Calculated properties

When Y2O3 (cubic, Ia-3) is measured, the mean surface energy is 1.66 J/m² (surface enthalpy). Calculations on A-type yttrium oxide(0001) (5.9 Å film) with WC yield a surface energy γ of 0.86 J/m2.

With PBEsol, we obtain for an O dopant on a N site (next to 3 In and 3 Ti) in InN3Ti2 (P-3m1) (1 in 12) a lattice parameter a of 3.074 Å, a c lattice constant of 7.654 Å, an average of the 6 shortest interatomic distances from the doping site of 2.287 Å and an atomic volume change ΔΩ/Ω0 of 0.297 %.

Calculations on a neutral O interstitial in Ga2La (P6/mmm) (24-atom cell, Ga-rich) with MACE-MPA-0 (machine-learned potential) yield an energy of formation of -3.98 eV.

Calculations on Hf2ZrTi2N5 (Imm2) with r2SCAN yield a D(E) averaged from about 0.4 eV below to about 0.4 eV above EF of 0.364 states/eV per atom.

With LDA, we obtain for N substituting for O in rutile VO2 (P42/mnm) (1 in 16) a D(E) averaged from about 0.4 eV below to about 0.4 eV above EF of 0.692 states/eV per atom.

Calculations on Ag substituting for Ni (next to 4 Ni and 8 Zn) in CuNi3Zn4 (I4/mmm) (under +1.6% of biaxial strain in the (001) plane, 8.33% Ag) with PBEsol yield a lattice parameter a of 5.351 Å, a c lattice constant of 6.697 Å, an average of the 12 shortest interatomic distances from the doping site of 2.639 Å and an atomic volume change ΔΩ/Ω0 of 1.733 %.

With LDA, we obtain for MoPt2-type Ni2V(001) (7.5 Å film) a D(E) averaged from about 0.2 eV below to about 0.2 eV above EF of 1.418 states/eV per atom.

Calculations on wurtzite copper(I) chloride(11-20) (7.4 Å film) with PBE+D3(BJ) (remark: doubtful: it includes the strain energy of another functional's geometry) yield a surface energy γ of 0.23 J/m2.